{"compound": "Al(CH3)ClF adsorbed on the Al/Ir termination of IrAl(110)", "method": "rev-vdW-DF2", "d(Al_ads–Ir_surf), shortest [Å]": 2.48, "shortest Al_ads–Al_surf distance [Å]": 2.86, "d(Cl_ads–Ir_surf), shortest [Å]": 2.54, "d(F_ads–Al_surf), shortest [Å]": 1.88, "internal Al-C bond length of the adsorbate [Å]": 1.95, "internal C-H bond length of the adsorbate [Å]": 1.10}
{"compound": "gaseous NbO2(OH)", "system": "name: hydroxodioxoniobium", "method": "ωB97M-V//ωB97X-D3(BJ)", "O 2p character of the orbital vacated on vertical ionization [%]": 98, "rms radius of the orbital vacated by ionization without geometry relaxation [Å]": 1.6}
{"compound": "aluminium nitride (AlN)", "system": "interstitial Zn atom (Zn(i))", "method": "G0W0 from r2SCAN + r2SCAN relaxation energies", "remark": "a lower state may be missing; the host's gap may be too narrow; not converged with the cell's size; not checked against measurements", "(2+/0) defect level above the top of the valence band [eV]": 4.28}
{"compound": "otherwise hydrogen-terminated Si(001) 2x1 surface", "system": "reaction Ge2H6(g) → GeH3* + GeH3* (dissociative adsorption; GeH3 goes to the Si atom and GeH3 to the Ge atom) at the two atoms of one dimer (bare Si and bare Ge), in-plane supercell area 2.36 nm²", "method": "transition-state theory on r2SCAN+rVV10", "remark": "this method missed its lab check on barriers; a lower path may exist", "log k (base 10, s⁻¹) referenced to the adsorbed state, T = 800 °C": 9.3, "log k (base 10, s⁻¹) referenced to the adsorbed state, T = 1000 °C": 9.9}
{"compound": "wurtzite beryllium monoxide", "system": "La replacing Be (La(Be)), each chemical potential set to the energy per atom of the pure element", "method": "r2SCAN with HSE06 band edges", "remark": "not checked against measurements", "formation energy (E_F = E_g/2) [eV]": 5.94, "most stable charge state with the Fermi level at midgap [e]": 1}
{"compound": "perovskite SrTiO3 with 1 Ba for Sr in 4 formula units", "system": "(001) film at -2% biaxial strain, space group Cmm2, pseudocubic axes a ≤ b", "method": "r2SCAN+rVV10", "remark": "not checked against measurements; for one orientation of the dopants; its symmetry isn't settled", "lattice parameter a [Å]": 3.846, "lattice parameter b [Å]": 3.846, "c lattice parameter [Å]": 4.019, "volume per formula unit [Å^3]": 59.45, "mean metal–anion–metal bridging angle between octahedra [°]": 174.0}
{"compound": "amorphous InGaZnO4 (cooled at 270 K/ps)", "system": "Ga atom (bonded to 4 O at 1.80 to 1.90 Å) (the higher in coupling of 2 such), defect-free, quenched sample 7", "method": "LAK on r2SCAN geometries", "remark": "such values missed their lab check; a learned potential made the glass", "gallium-71 quadrupolar coupling C_Q [MHz]": -16.6}
{"compound": "clean W(110)", "system": "reaction Mo(PhEt)2 → C16H19Mo* + H* (by C-H scission; Mo(PhEt)2 = bis(ethylbenzene)molybdenum), in-plane cell area 1.13 nm²", "method": "r2SCAN+rVV10", "remark": "crowded by its periodic images", "QTAIM charge of the reacting W atom at the transition state [e]": 0.21, "QTAIM charge of the reacting C atom at the transition state [e]": -0.35, "QTAIM charge of the reacting H atom at the transition state [e]": -0.11}